Q: What does r2SCAN give for TaN on InGaP2(001)?
A: The energy per unit interface area is 0.95 J m⁻².

Task: estimate the r2SCAN result for the AlGaAs₂(001)/Hf interface.
Answer: energy per unit interface area -0.48 J m⁻²